Calculated properties

[r²SCAN] HLaS (P4/nmm, No. 129), (100) face, 12.2 Å thin film: distance between the film's outermost nuclei = 10.54 Å, shortest distance between two atoms = 2.357 Å
[PBEsol+SOC] rhombohedral Sb (R-3m), (0001) surface, 7.4 Å film (remark: doubtful: the k-mesh, or the interpolation on it, may be too coarse): density of states within about 0.2 eV of the Fermi level = 0.104 states/eV per atom
[GGA-PBEsol] Nb3CN2 (Immm): density of states within about 0.2 eV of the Fermi level = 0.434 states/eV per atom
[DFT-LDA] CrMo3N4 (P-6m2, No. 187) (remark: doubtful: it includes the strain energy of another functional's geometry): formation energy = -0.84 eV per atom
[r²SCAN] Al2GaIn3P6 (P1, No. 1) (remark: doubtful): electron effective mass = 0.35 electron masses
[GGA-PBEsol] VWO5 (Pmma) (remark: doubtful: it includes the strain energy of another functional's geometry): formation energy = -2.15 eV per atom
[GGA-PBE] CHf2N (P4/mmm, No. 123), (110) face, 9.1 Å thin film: work function = 2.50 eV
[GGA-PBE] CsFeSe2 (Immm), neutral Se vacancy (2-fold site), 32-atom cell (remark: doubtful: the average over energy may be far from the value at the Fermi level itself, and can even change the other way): spin polarisation near the Fermi level = 27.49 %